Within r2SCAN+U+rVV10, monoclinic Ag4 Cl7 Cu1 in Cm is found to have a mean atomic volume of 20.7 A^3/atom.

triclinic B2 Ge1 O5 in P1 was studied in r2SCAN+rVV10, where its single-crystal elastic constant C45 equals 4.1 GPa, its single-crystal elastic constant C46 equals 7.9 GPa and its single-crystal elastic constant C56 equals -0.5 GPa.

Na3CeHo2S6 in C2/m was studied in r2SCAN shifted to the HSE06 gap, where its index of refraction at 589 nm for light polarized perpendicular to the ab-plane equals 2.04, its n (E ∥ a, λ = 589 nm) equals 2.15 and its refractive index for 589 nm light polarised parallel to the b-axis equals 2.15.

monoclinic O8 Ta2 V1 Zn2 in C2/c was studied in r2SCAN+U, where its electron density-of-states effective mass equals 5.8 mₑ, its conduction-band effective DOS at 300 K equals 3.5e+20 cm⁻³, its splitting between the lowest CB and the next like-spin CB equals 0.01 eV, its valence-band hole effective mass equals 12 mₑ, its valence-band density-of-states effective mass equals 15 mₑ and its effective density of states in the valence band at 300 K equals 1.4e+21 cm⁻³.

tetragonal Cd4 Mn1 S4 Se1 in I-4 was studied in HSE06, where its theoretical bandgap energy equals 2.22 eV.

Within r2SCAN+rVV10, monoclinic Cl9 Cu3 Mo1 in Cc is found to have a mean net atomic charge of Cu from Bader analysis of 0.86 e, a mean net atomic charge of Mo from Bader analysis of 1.97 e and a mean net atomic charge of Cl from Bader analysis of -0.51 e.

orthorhombic Fe1 Ir2 Sr2 in Immm was studied in r2SCAN, where its average volume of strontium atoms by Bader partitioning equals 18.8 Å3, its average volume of iron atoms by Bader partitioning equals 18.4 Å3 and its average volume of iridium atoms by Bader partitioning equals 27.9 Å3.

tetragonal Al1 Pd6 Pt1 in P4/mmm was studied in r2SCAN, where its D(E_F) equals 1.16 per eV per atom.